First-principles data

LDA on r2SCAN+rVV10 geometries gives an unsupported (100) thin film of brookite-phase TiO2 with 6 cation layers (indexed with a = 9.2 Å, b = 5.4 Å, c = 5.1 Å, coverage of 3 HF per 28 Å² on each surface) (remark: not checked against measurements; these methods wrongly put other TiO2 phases below rutile) an energy relative to bulk rutile (P42/mnm) and isolated HF at 0 K of -436.3 meV per cation and an energy of the parent bulk crystal relative to bulk rutile (P42/mnm) of -31.7 meV per cation.